DFT results

V-Cr-Mn compound V4CrMn [P4/mmm]
functional: MACE-MPA-0 (machine-learned potential)
K0: 228 GPa

Nb-Ni-Ag compound NbNi4Ag [F-43m]
functional: LDA
K0: 241 GPa

Y5SiSe4 [I4/m]
functional: GGA-PBEsol
K0: 82 GPa

In3Ga2Te5 (indium gallium telluride) [C2/m]
functional: PET-MAD-S 1.6 (machine-learned potential)
K0: 40 GPa

La4PoTe3 [Pm-3m]
functional: HSE
K0: 58 GPa

Ta3NbV6Si6 (tantalum niobium vanadium silicide) [Amm2]
functional: PET-MAD-S 1.6 (machine-learned potential)
K0: 190 GPa

MnFe2GeN [I4/mcm]
functional: GGA-PBEsol
remark: not the ground state
K0: 243 GPa

Co10Ni5Pt [Immm]
functional: EAM (force field)
K0: 182 GPa

Ni-Ag-Cu-Ir compound NiAg2CuIr3 [Cm]
functional: MACE-MPA-0 (machine-learned potential)
K0: 196 GPa

Rb3HCl2 [P-3m1]
functional: PET-OMAD-S (machine-learned potential)
K0: 14 GPa

Hf3ZrIr4Sb4 [P-42m]
functional: r²SCAN
K0: 154 GPa

LiBrF4 [I-4]
functional: SevenNet-l3i5 (machine-learned potential)
K0: 5 GPa

Zn-Al-Ga compound Zn3Al4Ga [R-3m]
functional: GGA-PBEsol
K0: 76 GPa

Y4Hf2ZrO12 (yttrium hafnium zirconium oxide) [P1]
functional: SevenNet-l3i5+D3(BJ) (machine-learned potential)
K0: 164 GPa

Ir2NiGe4 (iridium nickel germanide) [C2/m]
functional: MACE-MPA-0 (machine-learned potential)
K0: 101 GPa

Ca4Ag2BiSbS8 [C2/m]
functional: PET-OMAD-S (machine-learned potential)
K0: 63 GPa